orthorhombic Ba₄Pt₂ZnCuSb₄ (space group Imm2) | BEEF-vdW | average DOS within approximately ±0.4 eV of the Fermi level: 0.256 states/eV per atom